* SrAgSBr [P4/nmm]: PBEsol enthalpy of formation -1.24 eV atom⁻¹
* GeSb2S4 [I-4m2]: PBEsol V/N 22.5 Å³ per atom